Computed values

Calculations on the In-O bond-breaking reaction in wet etching of In silicate (cluster model [In(OH)3-OSi(OH)3]⁻) by aqueous HCl (pathway with the new ligand coordinating to the metal first, 3 additional explicit waters, preformed etchant complex at 1 mol/L) with PBE0-D3(BJ)/SMD//B3LYP-D4 (remark: this method missed its lab check; includes the metal's uptake of water; the metal may hold too few waters; forms with a further bridge, which can be much lower, were left out) yield a Gibbs energy of the reactant complex relative to the separated reactants (25 °C) of -48.9 kJ/mol, a Gibbs energy of the first transition state relative to the separated reactants (In-Cl forms, 25 °C) of -37.2 kJ/mol, a Gibbs energy of the first intermediate relative to the separated reactants (with the bond whole and a new group other than water on the metal, 25 °C) of -67.8 kJ/mol, a Gibbs energy of the second transition state relative to the separated reactants (2 H transfers, 25 °C) of -40.5 kJ/mol, a Gibbs energy of the second intermediate relative to the separated reactants (with the bond whole and a new group other than water on the metal, 25 °C) of -58.1 kJ/mol and a Gibbs energy of the third transition state relative to the separated reactants (In-O breaks, 25 °C) of -52.7 kJ/mol.

Calculations on the cleavage of the Si–Si bond in the Si cluster model SiH2(SiH3)-SiH3 by HF in water (no further explicit waters, etchant at 1 mol/L, direct path with no adduct) with ωB97M-V/SMD//B3LYP-D4 (remark: this method missed its lab check) yield a Gibbs energy of the reactant complex relative to the separated reactants (25 °C) of 19.0 kJ/mol, a Gibbs energy of the transition state relative to the separated reactants (Si-F forms, Si-Si breaks and H transfer, 25 °C) of 187.7 kJ/mol and a Gibbs energy of the product complex relative to the separated reactants (25 °C) of -80.8 kJ/mol.